Simulation summary

the study of adsorption in HSE06 (starting from r2SCAN's structures) predicts that the (010) surface of HfTi2C3 (Immm) has a hybrid-DFT (HSE06) adsorption energy for *H of -0.87 eV, a hybrid-DFT (HSE06) adsorption energy for *N of -0.24 eV and an E_ads(H) − E_ads(N) (HSE06) of -0.64 eV.
the study of adsorption in HSE06 (starting from r2SCAN's structures) gives the (112) facet of hafnium titanium arsenide (HfTiAs) (I4/mmm, No. 139) a hybrid-DFT (HSE06) adsorption energy for *H of -1.48 eV, a hybrid-DFT (HSE06) adsorption energy for *N of -2.70 eV and an E_ads(H) − E_ads(N) (HSE06) of 1.22 eV.
the study of adsorption in HSE06 (starting from r2SCAN's structures) gives the Hf5Si3N (11-22) surface (P6_3/mcm, No. 193) a hybrid-DFT (HSE06) adsorption energy for *H of -1.22 eV.
the study of adsorption in HSE06 (starting from r2SCAN+rVV10's structures) predicts that the (0001) facet of tin telluride (Sn2Te3) (R-3m, No. 166) has a hybrid-DFT (HSE06) adsorption energy for *H of 0.68 eV.
the study of adsorption in HSE06 (starting from r2SCAN's structures) predicts that the intermetallic RhPt2Bi4 (20-1) surface (C2/m, No. 12) has a hybrid-DFT (HSE06) adsorption energy for *H of -0.02 eV, a hybrid-DFT (HSE06) adsorption energy for *S of 0.11 eV and an E_ads(H) − E_ads(S) (HSE06) of -0.13 eV.
the study of adsorption in HSE06 (starting from r2SCAN's structures) gives the (100) facet of calcium gallium nitride (Ca5Ga2N4) (Cmce, No. 64) a hybrid-DFT (HSE06) adsorption energy for *H of -1.01 eV.
the study of adsorption in HSE06 (starting from r2SCAN's structures) gives the (11-22) surface of Zr5Sn3S (P63/mcm) a hybrid-DFT (HSE06) adsorption energy for *H of -1.22 eV.
the study of adsorption in HSE06 (starting from r2SCAN's structures) gives the (111) surface of CaPt3 (Pm-3m) a hybrid-DFT (HSE06) adsorption energy for *H of -0.944 eV, a HSE06 adsorption energy of CO of -2.36 eV and a HSE06 adsorption energy difference E_ads(H) − E_ads(CO) of 1.42 eV.
the study of adsorption in HSE06 (starting from r2SCAN's structures) gives the rock-salt HfN (100) surface a hybrid-DFT (HSE06) adsorption energy for *H of -0.66 eV.
the study of adsorption in HSE06 (starting from r2SCAN's structures) gives the intermetallic ZrRhCu2 (010) surface (Pmmn, No. 59) a hybrid-DFT (HSE06) adsorption energy for *H of -0.744 eV.
the study of adsorption in HSE06 (starting from r2SCAN's structures) gives the 4H-SiC (11-20) surface a hybrid-DFT (HSE06) adsorption energy for *H of -0.93 eV.
the study of adsorption in HSE06 (starting from r2SCAN+rVV10's structures) gives the ordered Mg0.25Zn0.75Te (100) surface (P-43m, No. 215) (remark: at this coverage) a hybrid-DFT (HSE06) adsorption energy for *H of 1.72 eV.
the study of adsorption in HSE06 (starting from r2SCAN's structures) predicts that the (100) surface of Nb2NiAs (P21/m) has a hybrid-DFT (HSE06) adsorption energy for *H of -0.87 eV.
the study of adsorption in HSE06 (starting from r2SCAN's structures) gives the (110) surface of LuHfRu2 (Fm-3m) a hybrid-DFT (HSE06) adsorption energy for *H of -1.252 eV.
the study of adsorption in HSE06 (starting from r2SCAN+rVV10's structures) predicts that the (100) facet of lanthanum tin telluride (La4SnTe3) (I4/mmm, No. 139) has a hybrid-DFT (HSE06) adsorption energy for *H of 0.16 eV.